Calculated properties

Within GGA-PBE, NaGaP2S7 [C2, No. 5] is found to have a reciprocal of the direction-averaged inverse hole effective mass of 2.431 mₑ.
GST124 [I-4m2, No. 119] was studied in rev-vdW-DF2, where its V/N equals 33.0 Å³/atom.